compound & system & theory & remark & longest intra-adsorbate Ti-Br bond length [Å] \\
\hline
TiBr4 adsorbed on Si-terminated C54-TiSi2(111) precovered with 3.7 N(CH3)2 per nm² & 1.36 nm² cell & rev-vdW-DF2 & an adsorbed state may be short-lived & 2.38 \\